DFT results

hydroxylated m-ZrO₂(-111) surface (4.5 bridging OH/nm²), reaction C4H12NSi* + H2 → C4H13NSi + H* at a full inhibitor layer of bis(dimethylamino)dimethylsilane (bound by SiMe2(NMe2)2 + H* → SiC4H12N* + C2H7N; 2.3 per nm²), supercell area of 1.33 nm²
functional: r2SCAN+rVV10
transition-state Bader charge of the reacting Zr atom: 2.68 e
transition-state Bader charge of the reacting O atom: -1.47 e
transition-state Bader charge of the reacting Si atom: 3.00 e
transition-state Bader charge of the reacting N atom: -1.41 e